Simulation summary

Q: What does GGA-PBEsol give for Pt5Ni2 in I4/mmm (ε_[110] = +0.5%, uniaxial)?
A: The avg. transverse strain εT is -0.201 %.

Q: What does r²SCAN give for Au2Ag2Sn3 in Amm2 (same cell size and shape as Ni2Ag2Sn3)?
A: The DOS within ~0.2 eV of EF is 0.315 states/eV per atom.

Q: What does MACE-MPA-0 (machine-learned potential) give for RuAu3Al4 in P4/mmm?
A: The G_Hill is 22.63 GPa, the Young's modulus E in the Hill approximation is 64.55 GPa, the elastic stiffness c11 is 200.5 GPa, the elastic stiffness c12 is 91.59 GPa, the elastic stiffness c13 is 142.3 GPa and the elastic stiffness c33 is 157.4 GPa.

Task: estimate the LDA result for Fe6AlGe in P4/mmm.
Answer: net spin moment 1.65 Bohr magnetons per atom

Q: What does PET-OMat-S (machine-learned potential) give for Ru2Ir9Co in P4/mmm ((001) plane strained biaxially by -2.4%)?
A: The E(ε) − E(0) is 30.94 meV atom⁻¹ and the average of the two in-plane principal stresses (tension taken as positive) is -15.50 GPa.

Q: What does SCAN give for CaAuP in P6_3/mmc?
A: The ΔEf is -1.09 eV/atom.

Q: What does PET-OMat-S (machine-learned potential) give for MgZnMo2N4 in P-3m1?
A: The K0 is 247 GPa.

Task: estimate the PET-OMAD-S (machine-learned potential) result for SiC in I-4.
Answer: K0 192 GPa
Experimentally, SiC (B3, F-43m) has a bulk modulus of 211 GPa (derived from elastic constants).

Q: What does vdW-DF3-opt1 give for SrLa2Ni3Ag3 in P-62m?
A: The DOS within ~0.2 eV of EF is 0.493 states/eV per atom.

Task: estimate the r²SCAN result for Al2SnTe in I-42d.
Answer: reciprocal of the direction-averaged inverse hole effective mass 0.216 m_0, G_Hill 26.43 GPa, Young's modulus E in the Hill approximation 66.73 GPa, elastic stiffness c11 70.44 GPa and elastic stiffness c12 36.15 GPa

Q: What does r²SCAN give for ThZrTiO6 in Cm (ε_[100] = +0.8%, uniaxial) (remark: doubtful)?
A: The reciprocal of the direction-averaged inverse hole effective mass is 1.569 m_0.

Task: estimate the LDA result for Ti4GaC2S in P-6m2.
Answer: DOS within ~0.2 eV of EF 0.292 states/eV per atom

Task: estimate the BEEF-vdW result for SnHg3Se2Te2 in Cmm2.
Answer: calculated Eg 0.15 eV

Q: What does LDA give for TiPdAu in I4mm (remark: doubtful: it includes the strain energy of another functional's geometry)?
A: The ΔEf is -0.63 eV/atom.

Q: What does HSE give for CaCu3O4 in Cmmm (ε_[010] = -1.5%, uniaxial) (remark: doubtful)?
A: The net spin moment is 0.12 Bohr magnetons per atom.

Task: estimate the GGA-PBEsol result for Co4ZnIn3 in P4/mmm (remark: without LO-TO splitting).
Answer: highest optical phonon frequency at Γ 233 cm^-1